Calculated properties

| Compound | Space group | lab value | Method | Result |
|---|---|---|---|---|
| monoclinic CaGa2S4 (calcium thiogallate) | #14 | CaGa2S4 (orthorhombic, Fddd): band gap 4.2 eV | hybrid DFT (HSE06) | computed Eg 4.03 eV |
| orthorhombic Fe6BC(101) | #26 | - | DFT (r2SCAN) | surface energy γ 2.45 J/m2 |
| orthorhombic Ca2BiO6As | #36 | - | Boltzmann equation in r2SCAN | ratio of coherence conductivity κc to total lattice thermal conductivity κL at 300 K (BTE with the r2SCAN functional) 19.36 %; κph anisotropy ratio (max/min, 300 K, r2SCAN-BTE) 2.43; lowest principal lattice thermal conductivity at 300 K from the phonon Boltzmann equation with r2SCAN force constants 1.08 W m⁻¹ K⁻¹; mean phonon Γ/ω at 300 K (r2SCAN BTE) 3.38 %; mean κ_lat at T = 300 K obtained by solving the phonon Boltzmann equation with r2SCAN force constants 1.82 W m⁻¹ K⁻¹ |
| GdPd5Al2 | I4/mmm | - | DFT (r2SCAN) | heat of formation -0.93 eV per atom |
| tetragonal BeZn2MgO4 | #121 | - | DFT (r2SCAN) | high-frequency dielectric constant ε∞ (r2SCAN) 3.50 |
| triclinic Cr4Mn5O12 | #2 | - | r2SCAN+U | bulk modulus B 177 GPa |
| cubic PbLa3O | #221 | - | Eliashberg theory (on r2SCAN's linear response, with PBEsol's spin-orbit correction) | intrinsic coherence length ξ0 (r²SCAN, SOC-corrected where applicable) 120 nm; electron–phonon coupling constant times mean square phonon energy (r2SCAN, including any spin–orbit correction) 167 meV²; r2SCAN logarithmically averaged phonon energy ħω_log, with the spin-orbit coupling correction if any 10.8 meV |
| monoclinic lithium stannate | #15 | - | r2SCANh | computed Eg 5.09 eV |